Calculated properties

PBEsol predicts that substitutional Mn (Ni site) at the (111) twin boundary of NiSi in the MnP structure (solute concentration per unit boundary area: 0.88 nm⁻²) has a Mn solute magnetic moment of 1.88 μ_B.

PBEsol gives Mn solute at the (20-21)[1-210] STGB in hcp Ru (on Ru sites, solute coverage 4.18 atoms/nm²) a Mn solute magnetic moment of 2.76 μ_B.

PBEsol gives Mn at the Si site of the Σ3 (112) symmetric tilt grain boundary about [1-10] in fluorite CoSi$_2$ (solute concentration per unit boundary area: 2.89 nm⁻²) a Mn solute magnetic moment of 2.57 μ_B.